## orthorhombic GeSi3Ti2V2 in Fmm2
PET-OMat-S (machine-learned potential) results
polycrystalline shear modulus in the Voigt-Reuss-Hill approximation: 59.90 GPa
isotropic Young's modulus in the Voigt–Reuss–Hill (VRH) scheme: 157.5 GPa
highest Γ-point phonon frequency of the simulation cell: 414.7 cm-1
enthalpy of mixing ΔH_mix from the Pmm2 end members TiVGe2 and TiVSi2: 9.373 meV/atom
Hill-averaged Poisson ratio: 0.315
polycrystalline longitudinal elastic wave velocity vl: 6.587 km s⁻¹